Simulation summary

Q: What does HSE give for a neutral N interstitial defect in Y₃O (yttrium oxide) (P6₃22) (24-atom cell, Y-rich) (remark: doubtful: it includes the strain energy of another functional's geometry)?
A: The energy of formation is -3.21 eV.

Task: estimate the r²SCAN result for a neutral As vacancy defect (site 2 of 3) in As3 Ga4 In4 Sb5 (Pmm2) (32-atom cell, from the pure elements).
Answer: energy of formation 2.90 eV

Task: estimate the r²SCAN result for a neutral Sb-on-Rh antisite (11-fold site) in SrRh6SbAs3 (P-6m2) (33-atom cell, from the pure elements).
Answer: energy of formation 2.90 eV

Task: estimate the r²SCAN result for a neutral In vacancy defect in famatinite-type InGa₃P₄ (I4̄2m) (32-atom cell, from the pure elements).
Answer: energy of formation 4.46 eV

Q: What does r²SCAN+D3(BJ) give for a neutral Cd-on-Ag antisite in Ag3 C6 Cd1 N6 Rb1 (P312) (34-atom cell, from the pure elements) (remark: doubtful: it includes the strain energy of another functional's geometry)?
A: The energy of formation is 0.79 eV.

Q: What does r²SCAN+D3(BJ) give for a neutral P vacancy (site 2 of 5) in Ga8P5As3 (R3m) (48-atom cell, from the pure elements)?
A: The energy of formation is 3.99 eV.

Task: estimate the LDA result for a neutral Sn vacancy defect (4-fold site) in Pd₆AuSn₁₂ intermetallic (R3̄) (38-atom cell, from the pure elements) (remark: doubtful: it includes the strain energy of another functional's geometry).
Answer: energy of formation 1.65 eV

Q: What does HSE give for a neutral Ni-on-Mg antisite in MgNi4P2 (P42/mnm) (28-atom cell, from the pure elements) (remark: doubtful: it includes the strain energy of another functional's geometry)?
A: The energy of formation is 1.22 eV.